Formula  System  Method  Result
second transition state for Si-N bond cleavage in the silicon nitride cluster model SiF₃-NHSiH₃ by HF in water  6 further explicit waters, etchant at 1 mol/L, associative path; at this point: H transfer  ωB97M-V/SMD//B3LYP-D4  Si-N Wiberg bond order (bond to the leaving group) 0.63; intrinsic atomic orbital charge on the central Si 2.03 e; intrinsic atomic orbital charge on the leaving N -1.08 e
SiF₃-NHSiH₃ (silicon nitride cluster model) + HF₂⁻ in water at the first intermediate of Si-N cleavage  1 further explicit water, etchant at 1 mol/L, associative path; at this point: adduct  ωB97M-V/SMD//B3LYP-D4  Si-N Wiberg bond order (bond to the leaving group) 0.78; intrinsic atomic orbital charge on the central Si 2.00 e; intrinsic atomic orbital charge on the leaving N -1.20 e
first transition state of HF-mediated Si-N bond cleavage in Si(NH₂)₂(OH)-NH₂ (silicon nitride cluster) with H₃PO₄ present, in water  3 further explicit waters, etchant at 1 mol/L, its parts already together, associative path; at this point: Si-F forms and H transfer  ωB97M-V/SMD//B3LYP-D4  Si-N Wiberg bond order (bond to the leaving group) 0.85; intrinsic atomic orbital charge on the central Si 1.81 e; intrinsic atomic orbital charge on the leaving N -1.05 e; Si-F Wiberg bond order (forming bond) 0.13
seventh transition state in the aqueous cleavage of the Si-N bond of SiF2-NH in the ring SiF2NH(SiH2NH)3 (a cluster model of silicon nitride) by water (helped by H3PO4)  3 further explicit waters, etchant at 1 mol/L, associative path; at this point: Si-O breaks  ωB97M-V/SMD//B3LYP-D4  Si-N Wiberg bond order (bond to the leaving group) 0.56; intrinsic atomic orbital charge on the central Si 1.91 e; intrinsic atomic orbital charge on the leaving N -0.96 e
fourth TS on the aqueous pathway for H₃PO₄-induced Si–N bond cleavage in the SiF₃–NHSi(OH)₃ cluster representing silicon nitride  3 further explicit waters, etchant at 1 mol/L, associative path; at this point: H transfer  ωB97M-V/SMD//B3LYP-D4  Si-N Wiberg bond order (bond to the leaving group) 0.42; intrinsic atomic orbital charge on the central Si 1.94 e; intrinsic atomic orbital charge on the leaving N -0.97 e
aqueous-phase intermediate of Si-N bond breaking in cluster Si(OH)₃-NHSiF₃ (Si3N4 model) by OH⁻  3 further explicit waters, etchant at 1 mol/L, associative path; at this point: adduct  ωB97M-V/SMD//B3LYP-D4  Si-N Wiberg bond order (bond to the leaving group) 0.56; intrinsic atomic orbital charge on the central Si 1.83 e; intrinsic atomic orbital charge on the leaving N -1.22 e
third intermediate in the aqueous cleavage of the Si-N bond of Si(OH)3-NHSiH3 (a cluster model of silicon nitride) by F⁻  4 further explicit waters, etchant at 1 mol/L, associative path; at this point: adduct  ωB97M-V/SMD//B3LYP-D4  Si-N Wiberg bond order (bond to the leaving group) 0.33; intrinsic atomic orbital charge on the central Si 1.86 e; intrinsic atomic orbital charge on the leaving N -0.94 e; Si-F Wiberg bond order (new bond) 0.50
transition state 3 for aqueous-phase rupture of the Si–N bond by HF in a SiF₃-NHSiH₃ cluster representing silicon nitride  1 further explicit water, etchant at 1 mol/L, associative path; at this point: Si-O forms  ωB97M-V/SMD//B3LYP-D4  Si-N Wiberg bond order (bond to the leaving group) 0.47; intrinsic atomic orbital charge on the central Si 2.06 e; intrinsic atomic orbital charge on the leaving N -0.95 e; Si-O Wiberg bond order (forming bond) 0.04